Calculated properties

Calculations on a neutral B vacancy in SrAl2B2O7 (R32) (36-atom cell) with GGA-PBEsol yield a total magnetization of the cell of 3 μ_B.
Calculations on Te_Br (13-fold site) in phosgenite-type Pb2CO3Br2 (1 in 8) with DFT-LDA (remark: doubtful: the moment doesn't fit the electron count, so bands are partly filled on this k-mesh) yield a total magnetization of the cell of 0.753 μ_B and a largest local magnetic moment (spin contribution) of 0.214 μ_B.
With r2SCAN meta-GGA, we obtain for V_Li^{×} (site 2 of 4) in Li4Nb3Mn3Te2O16 (Cm) (28-atom cell) (remark: not the ground state) a total magnetization of the cell of 15 μ_B and a largest local magnetic moment (spin contribution) of 4.131 μ_B.
With DFT-LDA, we obtain for Sb_Te in MoSeTe (P-6m2) (1 in 8) (remark: doubtful: the moment doesn't fit the electron count, so bands are partly filled on this k-mesh) a total magnetization of the cell of 0.747 μ_B and a largest local magnetic moment (spin contribution) of 0.124 μ_B.
With SCAN, we obtain for Ga_Sb^{×} (next to 2 Ga and 2 In) in InGa2Sb3 (Cm) (30-atom cell) (remark: doubtful) a total magnetization of the cell of 0.250 μ_B and a largest local magnetic moment (spin contribution) of 0.027 μ_B.
Calculations on V_As^{×} in ordered AlP0.5As0.5 (P3m1) (36-atom cell) with PBE+rVV10L (remark: doubtful) yield a total magnetization of the cell of 0.249 μ_B and a largest local magnetic moment (spin contribution) of 0.013 μ_B.
Calculations on a neutral Ti interstitial in BaTiO3 (Cmm2) (under +2.4% of biaxial strain in the (110) plane, 30-atom cell) with GGA-PBE (remark: doubtful: the moment doesn't fit the electron count, so bands are partly filled on this k-mesh) yield a total magnetization of the cell of 2.439 μ_B and a largest local magnetic moment (spin contribution) of 0.838 μ_B.
With GGA-PBE, we obtain for V_Zn^{×} (site 1 of 3) in ordered Mg0.25Zn0.75O (Pm) (32-atom cell) a total magnetization of the cell of 2 μ_B and a largest local magnetic moment (spin contribution) of 0.268 μ_B.